{"formula": "SrCa₂Al₂N₄", "sg": "No. 52", "xc": "r²SCAN", "net magnetization [μB per atom]": 0.0}
{"formula": "Y₇V₈O₂₄", "sg": "No. 1", "xc": "r²SCAN", "volumetric mass density [g/cm3]": 5.38, "energy relative to competing phases [meV atom⁻¹]": 17, "atomisation energy per atom [eV/atom]": 6.69}
{"formula": "cubic zirconium carbide", "case": "Vac_C⁰", "xc": "r2SCAN with the RPA's correction", "RPA-corrected carbon vacancy formation energy [eV]": 1.29}
{"formula": "Co₈Ir₁₅Zn₉", "sg": "No. 156", "case": "(0001) surface plane, slab: large", "xc": "r²SCAN", "nitrogen adsorption energy calculated with the r²SCAN functional [eV]": -0.78, "oxygen adsorption energy calculated with the r²SCAN functional [eV]": 0.15, "E_ads(N) − E_ads(O) (r2SCAN) [eV]": -0.92}
{"formula": "ScGeSe", "sg": "No. 129", "xc": "r²SCAN", "volumetric mass density [g/cm3]": 5.55, "energy relative to competing phases [meV atom⁻¹]": 140, "atomisation energy per atom [eV/atom]": 4.65, "DOS at the Fermi level [per eV per atom]": 0.35}
{"formula": "CrAlSb₂", "sg": "No. 44", "case": "(001) surface plane", "xc": "r2SCAN+rVV10", "surface energy γ [J m⁻²]": 0.9}
{"formula": "Cu2SiSe2S", "sg": "Cmc21", "xc": "the study of doping limits (r2SCAN+rVV10, against HSE06's band edges)", "Fermi-level limit for hole doping, measured upward from the top of the valence band [eV]": -0.54, "depth of the n-type pinning level below the bottom of the conduction band [eV]": 1.11}
{"formula": "aluminum antimonate", "sg": "No. 30", "xc": "r2SCAN+rVV10", "volumetric mass density [g/cm3]": 5.88, "atomisation energy per atom [eV/atom]": 5.34}
{"formula": "LaCeLuPN5", "sg": "Fmmm", "xc": "r²SCAN", "bulk modulus B [GPa]": 178}
{"formula": "MgPdTe", "sg": "No. 216", "xc": "r²SCAN", "average volume per atom [Å³/atom]": 21}
{"formula": "Ba₅SrMg₂Si₄O₁₆", "sg": "No. 13", "case": "(010) surface plane", "xc": "r²SCAN", "surface energy γ [J m⁻²]": 1.0}
{"formula": "Bi₂Mg₄O₉", "sg": "No. 165", "case": "ion: Cu, by: interstitial, directions: 1", "xc": "a search for hops corrected in HSE06 (with a learned potential, which alone relaxed some or all structures)", "HSE06 migration barrier of interstitial Cu along the lowest-energy path [eV]": 1.03}
{"formula": "Ra3Mo2O9", "sg": "R-3c", "xc": "r2SCAN+U", "remark": "without LO-TO splitting", "highest phonon wavenumber at q = 0 (without LO–TO splitting) [cm^-1]": 837}
{"formula": "Th₃C₄As", "sg": "No. 121", "xc": "r2SCAN+rVV10", "ΔE_f [eV/atom]": -0.6}
{"formula": "MgAl₂N₂", "sg": "No. 194", "case": "Vac_N⁰", "xc": "r²SCAN", "net magnetic moment of the vacancy supercell relative to the pristine supercell [μB]": 0.00}
{"formula": "ErCo₃Si₂", "sg": "No. 194", "xc": "r²SCAN", "remark": "4f moments left out", "net magnetization [μB per atom]": 0.0}